First-principles data

ordered W$_{0.5}$Mo$_{0.5}$O$_{3}$ (P2$_{1}$/c), (010) surface
functional: r²SCAN+U
remark: perhaps lowered by a distortion
surface energy: 0.6 J/m2

InCa$_{3}$O (Pm$\bar{3}$m), (110) surface
functional: DFT-r2SCAN
surface energy: 0.9 J/m2